NiDyP(0001) slab (space group P6₃/mmc), outermost layer a half layer of Dy, subsurface Ni
functional: DFT-r2SCAN
electron work function: 2.56 eV

ZrSc₂N(011) slab (space group Immm), outermost layer Zr, subsurface Sc
functional: DFT-r2SCAN
electron work function: 3.25 eV

tetragonal dimolybdenum nitride(101) slab, outermost layer MoN, subsurface Mo
functional: DFT-r2SCAN
electron work function: 3.87 eV
observed: Mo2N (phase not stated): work function 5.33 eV

InCr2Se4 (space group Fd-3m), (100) surface, ending in In over 2 Se
functional: DFT-r2SCAN
electron work function: 4.28 eV

RuSi₂(001) slab (space group Cmce), outermost layer 2 Si, subsurface 2 Ru
functional: DFT-r2SCAN
electron work function: 4.86 eV

IrZr₃S(001) slab (space group Cmcm), outermost layer Zr, subsurface ZrIr
functional: DFT-r2SCAN
electron work function: 3.15 eV

Al₂₀V₂Gd(110) slab (space group Fd3̄m), outermost layer a half layer of VAl, subsurface 2 Al
functional: DFT-r2SCAN
electron work function: 4.25 eV

Ca2Ni7 (space group R-3m), (01-12) surface, ending in Ni over 2 Ni
functional: DFT-r2SCAN
electron work function: 3.98 eV